hexagonal Pd₆In₂SnSb (palladium indium tin antimonide) (P6̄m2)
functional: BLYP
remark: doubtful: it includes the strain energy of another functional's geometry
formation enthalpy: -0.24 eV atom⁻¹

rhombohedral Sc₄PtNi₂Sn intermetallic (R3̄m)
functional: HSE06 hybrid DFT
density of states within about 0.2 eV of the Fermi energy: 0.507 states/eV per atom

SnS2 (R-3m)
functional: rev-vdW-DF2
single-crystal elastic constant C33: 28.05 GPa
single-crystal elastic constant C44: 9.82 GPa
Hill-averaged Poisson ratio: 0.238

triclinic Si₆CSn₄Ge (P1), at a pressure of 4 GPa
functional: HSE06 hybrid DFT
calculated lowest direct band-gap energy E_dir: 0.393 eV